Simulation summary

In5P3Sb2 [C2], neutral P vacancy (site 2 of 2), 40-atom cell, from the pure elements / r2SCAN+SOC (remark: doubtful: it includes the strain energy of another functional's geometry) / formation energy E_f 2.23 eV
Ag₂AuIn₂Sb₂ [P1̄] / DFT-PBEsol (remark: doubtful: a label or description may not fit the structure that was computed) / formation energy referenced to the C2/m phases of Au₃In₂Sb₂ and Ag₃In₂Sb₂ -1.735 meV/atom
MgCdZnS3 [Imm2], (010) surface, 7.9 Å film / DFT (LDA) (remark: doubtful: it includes the strain energy of another functional's geometry) / γ_surf 0.67 J/m2
HgGeO3 [R-3c] / TM / average volume per atom 10.8 Å³ per atom